Computed values

Within r2SCAN + T-matrix and Boltzmann transport, Pd on the Al site in wurtzite AlN (charge state 0, 3 unpaired spins, defect concentration 1e20 cm⁻³) (remark: this method missed its lab check; leaves out scattering by the defect's spin or reorientation) is found to have a phonon thermal conductivity normal to the c-axis at 300 K of 132 W/(m K) and a κL ∥ c at 300 K of 135 W/(m K).

Within r2SCAN + T-matrix and Boltzmann transport, Sb on C's site in 4H-SiC (space group P63mc) (4H polytype, hexagonal (h) C site, charge +1, no free-carrier scattering, 1e20 defects/cm³) (remark: this method missed its lab check on dopants that give free carriers; the defect's scattering is probably a little low) is found to have a phonon thermal conductivity normal to the c-axis at 300 K of 152 W/(m K) and a κL ∥ c at 300 K of 135 W/(m K).

Within PBEsol (partly with r2SCAN force constants) + T-matrix and Boltzmann transport, an As interstitial defect in B1 N1 (space group F-43m, cubic) (-1 charge state, 1 × 10²⁰ defects per cm³, excluding phonon scattering by free carriers) (remark: the same calculation in r2SCAN missed its lab check on dopants that give free carriers; the defect's scattering is probably a little low; from a small supercell, whose images affect the defect strongly) is found to have a LTC at 300 K with the defect modelled as massless and altering only the interatomic force constants of 338 W/(m K).

Within HSE06 (partly with r2SCAN force constants) + T-matrix and Boltzmann transport, a Li interstitial defect in cubic BAs (+1 charge state, 1 × 10²⁰ defects per cm³, excluding phonon scattering by free carriers) (remark: the same calculation in r2SCAN missed its lab check on dopants that give free carriers) is found to have a LTC at 300 K with the defect modelled as massless and altering only the interatomic force constants of 354 W/(m K).

Within r2SCAN + T-matrix and Boltzmann transport, Al on the Ge site in rutile GeO₂ (charge state -1, free-carrier scattering neglected, directionally averaged) (remark: this method missed its lab check on dopants that give free carriers; the defect's scattering is probably a little low) is found to have a κph (T = 300 K, n_def = 1 × 10¹⁷ cm⁻³) of 53.5 W/(m K), a lattice thermal conductivity at 300 K for a defect concentration of 1 × 10¹⁸ cm⁻³ of 53.5 W/(m K), a κ_lat(300 K) at a defect concentration of 1×10¹⁹ cm⁻³ of 53.1 W/(m K), a κL at 300 K with 1 × 10²⁰ defects/cm³ of 49.8 W/(m K) and a lattice thermal conductivity (LTC) with 1 × 10^21 defects/cm^3 at T = 300 K of 35.7 W/(m K).

Within PBEsol (partly with r2SCAN force constants) + T-matrix and Boltzmann transport, W on Ga's site in zinc-blende GaP (space group F-43m) (charge -1, no free-carrier scattering) (remark: the same calculation in r2SCAN missed its lab check on dopants that give free carriers; the defect's scattering is probably a little low; from a small supercell, whose images affect the defect strongly) is found to have a κph (T = 300 K, n_def = 1 × 10¹⁷ cm⁻³) of 96.4 W/(m K), a lattice thermal conductivity at 300 K for a defect concentration of 1 × 10¹⁸ cm⁻³ of 92.1 W/(m K), a κ_lat(300 K) at a defect concentration of 1×10¹⁹ cm⁻³ of 70.9 W/(m K), a κL at 300 K with 1 × 10²⁰ defects/cm³ of 36.7 W/(m K) and a lattice thermal conductivity (LTC) with 1 × 10^21 defects/cm^3 at T = 300 K of 14.2 W/(m K).

A Mo interstitial defect in cubic diamond (C) (defect conc. 1E20/cm³, charge 0) was studied in PBEsol (partly with r2SCAN force constants) + T-matrix and Boltzmann transport (remark: the same calculation in r2SCAN missed its lab check; from a small supercell, whose images affect the defect strongly), where its LTC at 300 K with the defect modelled as massless and altering only the interatomic force constants equals 764 W/(m K).

O on the N site in beta-Si₃N₄ (site: N 2c (3-fold axis), charge state: -1, 1E20 defects/cc, w/o free-carrier scattering, directional avg.) was studied in r2SCAN + T-matrix and Boltzmann transport (remark: this method missed its lab check on dopants that give free carriers; the defect's scattering is probably a little low; this method makes the pure crystal's conductivity far too high), where its κL (300 K, boundary MFP 20 nm) equals 17.8 W/(m K), its κL (300 K, boundary MFP 100 nm) equals 36.2 W/(m K) and its κL (300 K, boundary MFP 1000 nm) equals 71.5 W/(m K).

V_As in zinc-blende InAs (space group F-43m, cubic) (+1 charge state, 1 × 10²⁰ defects per cm³, excluding phonon scattering by free carriers) was studied in HSE06 (partly with r2SCAN force constants) + T-matrix and Boltzmann transport (remark: the same calculation in r2SCAN missed its lab check on dopants that give free carriers; the defect's scattering is probably a little low; a lower structure may have been missed; this charge state may not be the stable one), where its κL (300 K, boundary MFP 20 nm) equals 2.26 W/(m K), its κL (300 K, boundary MFP 100 nm) equals 3.60 W/(m K) and its κL (300 K, boundary MFP 1000 nm) equals 5.56 W/(m K).

As on the O site in β-Ga₂O₃ (space group C2/m, monoclinic) (threefold-coordinated O site with two tetrahedral Ga neighbors, -1 charge state, As displaced off-site, free-carrier scattering neglected, defect concentration 1×10²⁰ cm⁻³, directionally averaged) was studied in r2SCAN + T-matrix and Boltzmann transport (remark: this method missed its lab check on dopants that give free carriers; the defect's scattering is probably a little low), where its phonon thermal conductivity at 300 K with defect-induced force-constant changes but no mass difference equals 14.1 W/(m K).

Within r2SCAN + T-matrix and Boltzmann transport, I on As's site in zinc-blende GaAs (space group F-43m) (charge +2, no free-carrier scattering) (remark: this method missed its lab check on dopants that give free carriers; the defect's scattering is probably a little low) is found to have a κph (T = 300 K, n_def = 1 × 10¹⁷ cm⁻³) of 42.5 W/(m K), a lattice thermal conductivity at 300 K for a defect concentration of 1 × 10¹⁸ cm⁻³ of 42.0 W/(m K), a κ_lat(300 K) at a defect concentration of 1×10¹⁹ cm⁻³ of 37.8 W/(m K), a κL at 300 K with 1 × 10²⁰ defects/cm³ of 23.3 W/(m K) and a lattice thermal conductivity (LTC) with 1 × 10^21 defects/cm^3 at T = 300 K of 9.37 W/(m K).

Fe on the Zn site in Ga1 In1 O4 Zn1 (space group R3m, rhombohedral) (ordered structure, charge state +2, 4 unpaired electrons, free-carrier scattering neglected, defect concentration 1 × 10²⁰ cm⁻³) was studied in PBEsol (partly with r2SCAN force constants) + T-matrix and Boltzmann transport (remark: the same calculation in r2SCAN missed its lab check on dopants that give free carriers; the defect's scattering is probably a little low; leaves out scattering by the defect's spin or reorientation; the real, disordered material conducts heat much less well), where its phonon thermal conductivity normal to the c-axis at 300 K equals 20.5 W/(m K) and its κL ∥ c at 300 K equals 16.1 W/(m K).

Within r2SCAN + T-matrix and Boltzmann transport, substitutional Li in diamond cubic Si (charge state -1, 2 unpaired electrons, free-carrier scattering neglected) (remark: this method missed its lab check on dopants that give free carriers; leaves out scattering by the defect's spin or reorientation; rough, as its electronic state depends on the k-points; rough, as an atom is too loosely held to be harmonic) is found to have a κph (T = 300 K, n_def = 1 × 10¹⁷ cm⁻³) of 162 W/(m K), a lattice thermal conductivity at 300 K for a defect concentration of 1 × 10¹⁸ cm⁻³ of 151 W/(m K), a κ_lat(300 K) at a defect concentration of 1×10¹⁹ cm⁻³ of 108 W/(m K) and a κL at 300 K with 1 × 10²⁰ defects/cm³ of 44.0 W/(m K).

Within PBEsol (partly with r2SCAN force constants) + T-matrix and Boltzmann transport, Li on the Zn site in B4 ZnO (-1 charge state, 1 × 10²⁰ defects per cm³, excluding phonon scattering by free carriers) (remark: the same calculation in r2SCAN missed its lab check on dopants that give free carriers; the defect's scattering is probably a little low) is found to have a phonon thermal conductivity normal to the c-axis at 300 K of 37.1 W/(m K) and a κL ∥ c at 300 K of 40.4 W/(m K).

Be on Al's site in AlSb (space group F-43m) (charge -1, no free-carrier scattering, 1e20 defects/cm³) was studied in PBEsol (partly with r2SCAN force constants) + T-matrix and Boltzmann transport (remark: the same calculation in r2SCAN missed its lab check on dopants that give free carriers), where its lattice thermal conductivity κL at 300 K in the mass-only approximation for defect scattering equals 39.4 W/(m K).

Within HSE06 (partly with r2SCAN force constants) + T-matrix and Boltzmann transport, a Ni interstitial defect in wurtzite GaN (charge state +2, 2 unpaired electrons, free-carrier scattering neglected, defect concentration 1 × 10²⁰ cm⁻³, directionally averaged) (remark: the same calculation in r2SCAN missed its lab check on dopants that give free carriers; the defect's scattering is probably a little low; leaves out scattering by the defect's spin or reorientation) is found to have a κL (300 K, boundary MFP 20 nm) of 14.8 W/(m K), a κL (300 K, boundary MFP 100 nm) of 30.6 W/(m K) and a κL (300 K, boundary MFP 1000 nm) of 62.0 W/(m K).

N on the O site in rutile SnO₂ (-1 charge state, 1 × 10²⁰ defects per cm³, excluding scattering by free carriers, isotropic average) was studied in r2SCAN + T-matrix and Boltzmann transport (remark: this method missed its lab check on dopants that give free carriers; the defect's scattering is probably a little low), where its κL (300 K, boundary MFP 20 nm) equals 11.6 W/(m K), its κL (300 K, boundary MFP 100 nm) equals 22.4 W/(m K) and its κL (300 K, boundary MFP 1000 nm) equals 35.6 W/(m K).

B on the Mg site in B1 MgO (charge state 0, 1 unpaired spin, B displaced from the lattice site, defect density 1e20 cm⁻³) was studied in HSE06 (partly with r2SCAN force constants) + T-matrix and Boltzmann transport (remark: the same calculation in r2SCAN missed its lab check; leaves out scattering by the defect's spin or reorientation), where its lattice thermal conductivity κL at 300 K in the mass-only approximation for defect scattering equals 52.4 W/(m K) and its phonon thermal conductivity at 300 K with defect-induced force-constant changes but no mass difference equals 40.0 W/(m K).

Within HSE06 (partly with r2SCAN force constants) + T-matrix and Boltzmann transport, N on the P site in zinc-blende InP (space group F-43m, cubic) (charge state q = 0) (remark: the same calculation in r2SCAN missed its lab check) is found to have a κph (T = 300 K, n_def = 1 × 10¹⁷ cm⁻³) of 71.7 W/(m K), a lattice thermal conductivity at 300 K for a defect concentration of 1 × 10¹⁸ cm⁻³ of 71.2 W/(m K), a κ_lat(300 K) at a defect concentration of 1×10¹⁹ cm⁻³ of 66.8 W/(m K), a κL at 300 K with 1 × 10²⁰ defects/cm³ of 46.8 W/(m K) and a lattice thermal conductivity (LTC) with 1 × 10^21 defects/cm^3 at T = 300 K of 22.2 W/(m K).

Within r2SCAN + T-matrix and Boltzmann transport, a Fe interstitial defect in bixbyite In₂O₃ (charge state +2, 4 unpaired electrons, free-carrier scattering neglected) (remark: this method missed its lab check on dopants that give free carriers; the defect's scattering is probably a little low; leaves out scattering by the defect's spin or reorientation; may not be converged in the phonon mesh; rough, as it's largely extrapolated to long waves; rough, as an atom is too loosely held to be harmonic) is found to have a lattice thermal conductivity (LTC) with 1 × 10^21 defects/cm^3 at T = 300 K of 3.55 W/(m K).

Within HSE06 (partly with r2SCAN force constants) + T-matrix and Boltzmann transport, Ge on the Be site in α-BeO (defect charge q = 0, n_def = 1 × 10^20 cm^-3, orientation-averaged) (remark: the same calculation in r2SCAN missed its lab check) is found to have a lattice thermal conductivity κL at 300 K in the mass-only approximation for defect scattering of 198 W/(m K) and a phonon thermal conductivity at 300 K with defect-induced force-constant changes but no mass difference of 142 W/(m K).

W on the Ge site in zinc-blende Ge₀.₅Si₀.₅ (ordered structure, neutral charge state, 2 unpaired electrons) was studied in PBEsol (partly with r2SCAN force constants) + T-matrix and Boltzmann transport (remark: the same calculation in r2SCAN missed its lab check; leaves out scattering by the defect's spin or reorientation; from a small supercell, whose images affect the defect strongly; the real, disordered material conducts heat much less well), where its κph (T = 300 K, n_def = 1 × 10¹⁷ cm⁻³) equals 108 W/(m K), its lattice thermal conductivity at 300 K for a defect concentration of 1 × 10¹⁸ cm⁻³ equals 99.9 W/(m K), its κ_lat(300 K) at a defect concentration of 1×10¹⁹ cm⁻³ equals 74.0 W/(m K), its κL at 300 K with 1 × 10²⁰ defects/cm³ equals 36.8 W/(m K) and its lattice thermal conductivity (LTC) with 1 × 10^21 defects/cm^3 at T = 300 K equals 13.1 W/(m K).

Within r2SCAN + T-matrix and Boltzmann transport, B on the P site in zinc-blende AlP (space group F-43m, cubic) (q = -2, no scattering by free electrons or holes) (remark: this method missed its lab check on dopants that give free carriers; the defect's scattering is probably a little low) is found to have a κph (T = 300 K, n_def = 1 × 10¹⁷ cm⁻³) of 106 W/(m K), a lattice thermal conductivity at 300 K for a defect concentration of 1 × 10¹⁸ cm⁻³ of 105 W/(m K), a κ_lat(300 K) at a defect concentration of 1×10¹⁹ cm⁻³ of 102 W/(m K), a κL at 300 K with 1 × 10²⁰ defects/cm³ of 81.8 W/(m K) and a lattice thermal conductivity (LTC) with 1 × 10^21 defects/cm^3 at T = 300 K of 42.9 W/(m K).

Within r2SCAN + T-matrix and Boltzmann transport, Ca on the Hf site in m-HfO₂ (defects of charge -2 at 1 x 10^20 /cm^3, no scattering by free electrons or holes, axis convention c > b > a) (remark: this method missed its lab check on dopants that give free carriers; the defect's scattering is probably a little low; the host's anharmonic force constants fit less well than usual) is found to have a κph (∥ a, 300 K) of 11.7 W/(m K), a κL along b at 300 K of 13.0 W/(m K) and a κ_lat normal to the ab plane at 300 K of 9.89 W/(m K).